First-principles data

1. CoScSi (No. 62), ε_[100] = -0.75%, uniaxial: GGA-PBEsol mean atomic volume 14.1 Å^3/atom